{"formula": "Ti4IrAg", "sg": "P4/mmm", "case": "at 8 GPa", "xc": "r2SCAN", "lowest optical phonon at the zone centre (negative if imaginary) [cm⁻¹]": 94.49}